Computed values

The etch step *Ru + *OH + HBr(g) → *Ru-Br + H2O(g) (HBr turning OH into H2O; once the site has reacted with 1 HBr) on Ru(0001), with a quarter layer of O in hcp hollows (2×2) (periodic surface cell, 1.01 nm² in area) was studied in rev-vdW-DF2//r2SCAN+rVV10 (remark: not checked against measurements; other bonds change too; the reference surface relaxed to a lower form), where its reaction energy ΔE = E(separated products) − E(separated reactants) equals -1.24 eV.
The reaction BuPO3H2 → C4H10O3P* + H* (by C-H scission; BuPO3H2 = butylphosphonic acid) on clean W(110) (1.13 nm² of surface per supercell) was studied in optB88-vdW//r2SCAN+rVV10 (remark: not checked against measurements), where its energy of the adsorbed products relative to the separated reactants, with surface annealing equals -2.15 eV.
Within RPBE//rev-vdW-DF2, decomposition of surface-bound BHOC(CH3)(CHC(CH3)(O)) to adsorbed acetylacetonate and adsorbed BH on rhodium (211) (acac: acetylacetonate) (remark: not checked against measurements; a bond is so stretched that an adsorbate may be little more than its pieces) is found to have a reaction energy for separately adsorbed reactants and products of -0.37 eV.
Within rev-vdW-DF2//r2SCAN+rVV10, the reaction O-H* + HfCp(NMe2)3 → O-Hf(C5H5)(NMe2)2* + HNMe2 (HfCp(NMe2)3 = (cyclopentadienyl)tris(dimethylamido)hafnium) at a full inhibitor layer of trimethoxy(propyl)silane (bound by Si(nPr)(OMe)3 + H* → SiC5H13O2* + CH4O; 2.8 per nm²) on OH-terminated amorphous SiO2 (4.1 OH nm⁻²) (1.45 nm² of surface per supercell) (remark: not checked against measurements; a spectator ligand has slipped on or left its metal; one patch of a glass that a learned potential made; the slab has a lower form) is found to have an energy of the adsorbed products relative to the separated reactants of 2.67 eV.
Within RPBE//rev-vdW-DF2, the bond scission of adsorbed CH3CNHCH3 that gives CH3CNHCH2* and H* on iridium (111) (remark: not checked against measurements) is found to have a reaction energy for separately adsorbed reactants and products of -0.17 eV.
Within HSE06-D3(BJ)//r2SCAN+rVV10, the reaction SiH2(g) → SiH2* (addition to dangling bonds; the Si atom bridges the two sites) at neighbouring atoms of two dimers in one row (bare Ge and bare Ge) on bare Si(001)-2×1 surface (slab model with a 2.36 nm² lateral cell) (remark: not checked against measurements; a state with two lone dangling bonds may have a lower, spin-polarized form; a structure isn't fully relaxed) is found to have a reaction energy relative to the separated reactants of -3.20 eV.
Within RPBE//rev-vdW-DF2, the reaction Ti(N(CH3)2)2(NH2)Cl2* → Ti(N(CH3)2)2(NH)Cl2* + H* on N/Ti-terminated TiN(100) (remark: this method puts whole depositions too far uphill) is found to have a reaction energy for separately adsorbed reactants and products of 0.53 eV.
The etch step (*Si)GeCl3 + *Si-Cl → *Si-*Si + GeCl4(g), where the two that stay were already bonded before the step (GeCl4 leaving, with a neighbour's Cl; once the site has reacted with 2 Cl2; Ge in place of the reacting Si atom) on Si(100)-(2×1):Cl with one Cl on each dimer atom (periodic surface cell, 1.18 nm² in area) was studied in HSE06-D3(BJ)//r2SCAN+rVV10 with a ωB97M-V cluster correction (remark: not checked against measurements; includes the strain of a crowded layer), where its surface reaction energy before product desorption equals -0.23 eV.
Within optB88-vdW//rev-vdW-DF2, the reaction AlCpI* → Al(Cp)* + I* on Al-terminated Al3Ti(110) (remark: this method puts whole depositions too far uphill) is found to have a reaction energy for separately adsorbed reactants and products of 0.12 eV.
the bond scission of adsorbed CH3C(CH2)(CH3)N that gives CH3C(CH2)CH3* and N* on molybdenum (110) was studied in optB88-vdW//rev-vdW-DF2 (remark: not checked against measurements), where its reaction energy for separately adsorbed reactants and products equals -0.36 eV.
*CH3CH2CH2CH3 → *CH3CH2CH2CH2 + *H on the Co/Si-terminated CoSi(100) facet was studied in optB88-vdW//rev-vdW-DF2 (remark: not checked against measurements), where its reaction energy for separately adsorbed reactants and products equals 0.16 eV.
the reaction Al(iPr-amd)(CH3)2* → Al(CH3)2* + iPr-amd* on Al-terminated θ-CuAl2(001) (iPr-amd: N,N'-diisopropylacetamidinate) was studied in optB88-vdW//rev-vdW-DF2 (remark: this method puts whole depositions too far uphill), where its reaction energy for separately adsorbed reactants and products equals -0.01 eV.
the reaction Ir(cyclo[C(CHCH3)CHCHCHCH])* → Ir* + cyclo[C(CHCH3)CHCHCHCH]* on Al/Ir-terminated IrAl(110) was studied in rev-vdW-DF2 (remark: this method puts whole depositions too far uphill), where its reaction energy for separately adsorbed reactants and products equals 0.77 eV.
Within rev-vdW-DF2 on r2SCAN+rVV10 geometries, the reaction Si-C + NH3 → Si-NH2 + H-C of one molecule with one Si-C bond in OSG (SiCOH) with a Si-CH2-Si to Si-O-Si ratio of 1:3 (Si32C16O48H32 cell) (one bond selected for low E_TS, r = 1.88 Å, θ(Si–C–X) = 103°/112°/120°, nearest neighbors of attacked Si: 1 O and 3 C, of leaving C: 2 H and 2 Si) (remark: the same calculation in r2SCAN+rVV10 missed its lab check on reaction energies; the glass is a bond-switching model) is found to have a net reaction energy E_rxn (reference: molecule in vacuum and empty glass matrix, negative values favorable) of -0.32 eV.
CH2C(C)N_ads → CH2CC_ads + N_ads on aluminum-terminated Al3Ta(110) was studied in RPBE//rev-vdW-DF2 (remark: not checked against measurements), where its reaction energy for separately adsorbed reactants and products equals 0.45 eV.
The reaction N-H* + MoCl5 → N-MoCl4* + HCl at a full inhibitor layer of trichloro(propyl)silane (bound by Si(nPr)Cl3 + H* → SiC3H7Cl2* + HCl; 2.6 per nm²), less one molecule per cell, on a-Si3N4 with an areal density of 4.3 per nm² for NH2 and 4.3 per nm² for NH (1.16 nm² of surface per supercell) was studied in rev-vdW-DF2//r2SCAN+rVV10 (remark: not checked against measurements; its edge-sharing tetrahedra may be unusually reactive; one patch of a glass that a learned potential made; the separated products may be too high; the slab has a lower form), where its net reaction energy with reactants and products at infinite separation equals 0.20 eV.
Within optB88-vdW//rev-vdW-DF2, *CH3CH2CHC → *CH3CHCHC + *H on the Ni/Si-terminated NiSi(111) facet (remark: not checked against measurements) is found to have a reaction energy for separately adsorbed reactants and products of 0.06 eV.
Within RPBE//r2SCAN+rVV10, the etch step PF3(g) → F (on 1 Zr) + PF2 (on 1 O and 2 Zr) (PF3 breaking its P-F bond) on bare monoclinic ZrO2(-111) (1.33 nm² cell) (remark: not checked against measurements) is found to have a reaction energy from separated reactants to product of -0.32 eV.
Within rev-vdW-DF2, the reaction Ti(N(CH3)2)2* + H* → Ti(N(CH3)2)* + HN(CH3)2* on Si/Ti-terminated Ti5Si3(0001) (remark: this method puts whole depositions too far uphill; the program warned about an electronic state) is found to have a reaction energy for separately adsorbed reactants and products of 1.58 eV.
the surface reaction Mo(HCl)(NH2)Cl3(ads) → Mo(NH2)Cl3(ads) + HCl(ads) on Mo/N-terminated β-Mo2N(001) was studied in RPBE//rev-vdW-DF2 (remark: this method puts whole depositions too far uphill), where its reaction energy for separately adsorbed reactants and products equals 0.02 eV.
*CH3CHCH → *CH3CCH + *H on the Al/Sc-terminated Al3Sc(111) facet was studied in optB88-vdW//rev-vdW-DF2 (remark: not checked against measurements), where its reaction energy for separately adsorbed reactants and products equals -0.33 eV.
Within r2SCAN+rVV10, the etch step Cl2(g) → 2 Cl (each on 1 Al and 2 Ru) (Cl2 breaking its Cl-Cl bond) on bare RuAl(110) (1.00 nm² cell) (remark: not checked against measurements; r2SCAN+rVV10's magnetism here may be an artefact) is found to have a reaction energy from the separated reactants to the product of -4.87 eV.
Within r2SCAN+rVV10, the reaction O-H* + HfI4 → O-HfI3* + HI at a full inhibitor layer of butanethiol (bound by BuSH + OH* → C4H9S* + H2O; 3.3 per nm²), less one molecule per cell, on OH-terminated amorphous HfO2 (6.7 OH nm⁻²) (1.19 nm² of surface per supercell) (remark: not checked against measurements; one patch of a glass that a learned potential made; the separated products may be too high) is found to have a net reaction energy with reactants and products at infinite separation of -0.51 eV.
Within optB88-vdW//rev-vdW-DF2, the reaction CNH2* → NH2* + C* on Si/Ti-terminated C54-TiSi2(131) (axes a < b < c) (remark: not checked against measurements; the surface itself rearranges) is found to have a reaction energy for separately adsorbed reactants and products of -0.30 eV.
The reaction CH3* + H* → CH2* + H2(g) (elimination from an adsorbed fragment; the group's H leaves with the other site's H, and its C atom bonds to that site) at two neighbouring top atoms (Si-CH3 and Si-H) on otherwise H-passivated 4H-SiC (0001) surface (simulation box cross-sectional area: 0.98 nm2) was studied in RPBE//r2SCAN+rVV10 (remark: not checked against measurements), where its E(separated products) − E(initial state) equals 2.26 eV, its reaction energy (to the adsorbed products, before desorption) equals 2.30 eV and its ΔE for desorption of the volatile product equals -0.04 eV.
Within r2SCAN on r2SCAN+rVV10 geometries, the reaction Si-H + HF → Si-F + H2 of one molecule with one Si-H bond in hydrogenated amorphous silicon carbide (SiC:H) with 42% H (modelled as Si40C44H60) (at one 1.5 Å bond picked for a low product, with the attacked Si bonded to 1 H and 3 C, and the leaving H to 1 Si) (remark: the same calculation in r2SCAN+rVV10 missed its lab check on reaction energies; the glass is a bond-switching model) is found to have an overall reaction energy from the separated molecule and glass to the reacted glass and gaseous by-product (negative if exothermic) of -1.52 eV.
SiHI2(ads) → SiI2(ads) + H(ads) on hexagonal MoSi2(10-11) (Si termination) was studied in rev-vdW-DF2 (remark: not checked against measurements; the surface itself rearranges; an adsorbate has partly split), where its reaction energy for separately adsorbed reactants and products equals -0.48 eV.
Within rev-vdW-DF2//r2SCAN+rVV10, the etch step *NbO + *Cl → NbOCl(g) (the Nb is an adatom, and takes Cl from the terrace) on Nb(110) with 0.8 Cl per nm² on its terrace (1.23 nm² cell) (remark: not checked against measurements; its electronic state is in doubt; the open-shell product is less sure) is found to have an energy change of reaction through to fully separated products of 5.57 eV.
decomposition of surface-bound CH2NH2 to CH2* and NH2* on Ru/Si-terminated CsCl-type RuSi (110) was studied in rev-vdW-DF2 (remark: not checked against measurements), where its reaction energy for separately adsorbed reactants and products equals 0.33 eV.